crystal & symmetry & system & experiment & functional & result \\
\hline
AlSc$_{2}$YN$_{4}$ & Cmmm, orthorhombic & Se$_{\mathrm{N}}$ (next to 1 Al, 4 Sc and 1 Y), 1 of 16 replaced & - & HSE06 & computed widest band gap in the vicinity of the Fermi level 1.133 eV; computed ε(lowest unoccupied) − ε(highest occupied) 0.000 eV \\
TiZr$_{2}$GeO$_{8}$ & C222, orthorhombic & vanadium-for-Ti substitution, 1 of 4 replaced & - & BEEF-vdW & computed widest band gap in the vicinity of the Fermi level 1.640 eV; computed ε(lowest unoccupied) − ε(highest occupied) 0.713 eV \\
Sc2InGaN4 & Pmmm & neutral Li interstitial, 32-atom cell & - & HSE06 & computed widest band gap in the vicinity of the Fermi level 1.316 eV; computed ε(lowest unoccupied) − ε(highest occupied) 0.000 eV \\
ZrSnS4 & Pmn21 & - & - & r²SCAN0 & computed widest band gap in the vicinity of the Fermi level 1.799 eV; computed ε(lowest unoccupied) − ε(highest occupied) 1.799 eV \\
CrCsP$_{2}$S$_{7}$ & C2, monoclinic & - & - & HSE06 & computed widest band gap in the vicinity of the Fermi level 2.920 eV; computed ε(lowest unoccupied) − ε(highest occupied) 2.920 eV; largest local spin magnetic moment μ$_{spin}$ 2.943 μ_B \\
Cd$_{2}$GeAs$_{4}$ & Pnma, orthorhombic & In$_{\mathrm{Ge}}$, 1 of 4 replaced & - & r²SCAN & computed widest band gap in the vicinity of the Fermi level 0.395 eV; computed ε(lowest unoccupied) − ε(highest occupied) 0.000 eV \\
ZnBaP$_{2}$O$_{7}$ & P$\bar{1}$, triclinic & Lu$_{\mathrm{Ba}}$, 1 of 4 replaced & - & BEEF-vdW & computed widest band gap in the vicinity of the Fermi level 2.894 eV; computed ε(lowest unoccupied) − ε(highest occupied) 0.640 eV \\
AgNCO & R-3 & - & - & r²SCAN & computed widest band gap in the vicinity of the Fermi level 3.313 eV; computed ε(lowest unoccupied) − ε(highest occupied) 3.313 eV \\
MgCdTe2 & Pmc21 & Se substituting for Te (site 1 of 2), 3.12% Se & - & SOGGA11-X & computed widest band gap in the vicinity of the Fermi level 3.943 eV; computed ε(lowest unoccupied) − ε(highest occupied) 3.943 eV \\
Zn$_{5}$CdS$_{5}$Te & P3m1, trigonal & V$_{\mathrm{Zn}}^{×}$ (site 1 of 5), 36 atoms/cell & - & PBEsol & computed widest band gap in the vicinity of the Fermi level 1.048 eV; computed ε(lowest unoccupied) − ε(highest occupied) 0.000 eV \\
Sr$_{4}$OCl$_{6}$ & P6$_{3}$mc, hexagonal & - & - & HSE06 & computed widest band gap in the vicinity of the Fermi level 6.105 eV; computed ε(lowest unoccupied) − ε(highest occupied) 6.105 eV \\
Ag$_{3}$SbF$_{12}$ & P$\bar{1}$, triclinic & V$_{\mathrm{Ag}}^{×}$ (2-fold site), 32 atoms/cell & - & r²SCANh & computed widest band gap in the vicinity of the Fermi level 1.061 eV; computed ε(lowest unoccupied) − ε(highest occupied) 1.061 eV; total spin magnetic moment of the cell 1 μ_B; largest local spin magnetic moment μ$_{spin}$ 0.646 μ_B \\
AlRuNbMg & F$\bar{4}$3m, cubic & Ru$_{\mathrm{Al}}^{×}$, 32 atoms/cell & - & HSE06 & computed widest band gap in the vicinity of the Fermi level 0.374 eV; computed ε(lowest unoccupied) − ε(highest occupied) 0.374 eV; total spin magnetic moment of the cell 5 μ_B; largest local spin magnetic moment μ$_{spin}$ 2.211 μ_B \\
ZnInF5 & C2/c & neutral In-on-Zn antisite, 28-atom cell & - & PBEsol+D3(BJ) & computed widest band gap in the vicinity of the Fermi level 2.596 eV; computed ε(lowest unoccupied) − ε(highest occupied) 0.000 eV \\
InAgGeSe$_{4}$ & I$\bar{4}$, tetragonal & V$_{\mathrm{Ag}}^{×}$, 35 atoms/cell & undoped InAgGeSe4 (tetragonal): band gap 1.58 eV & HSE06 & computed widest band gap in the vicinity of the Fermi level 1.905 eV; computed ε(lowest unoccupied) − ε(highest occupied) 0.000 eV \\
Ag$_{2}$Ba$_{2}$SeTeF$_{2}$ & P4mm, tetragonal & Sb$_{\mathrm{Te}}$, 1 of 4 replaced & - & HSE06 & computed widest band gap in the vicinity of the Fermi level 1.462 eV; computed ε(lowest unoccupied) − ε(highest occupied) 0.000 eV; largest local spin magnetic moment μ$_{spin}$ 0.349 μ_B \\